First-principles data

Q: What does HSE06 on r2SCAN geometries give for a Ga atom (bonded to 5 O at 1.87 to 2.05 Å) in low-density amorphous InGaZnO₄ (5.24 g/cm³) (defect-free, quenched sample 6) (remark: such values missed their lab check; a learned potential made the glass)?
A: The quadrupole coupling C_Q of ⁷¹Ga is -8.6 MHz.

Q: What does HSE06+rVV10 on r2SCAN+rVV10 geometries give for one Cr atom on a freestanding ML h-BN membrane with a single B-site vacancy (V_B) (where it lands, in a periodic sheet of 71 atoms)?
A: The highest filled level relative to the vacuum (on the atom's side) is -5.90 eV and the lowest empty level relative to the vacuum (on the atom's side) is -1.81 eV.